DFT results

Within LAK on r2SCAN geometries, an O atom (bonded to 1 In, 1 Ga and 1 Zn; 3.68 Å from the defect) at an O vacancy (charge 0; the missing O was bonded to 1 Ga and 3 Zn; nearest metals Ga at 1.5 Å, Zn at 1.5 Å, Zn at 2.6 Å, Zn at 2.7 Å and Ga at 3.6 Å) in amorphous InGaZnO$_4$ (a-InGaZnO$_4$) (remark: such values missed their lab check; a learned potential made the glass) is found to have a quadrupole coupling C_Q of ¹⁷O of 4.54 MHz.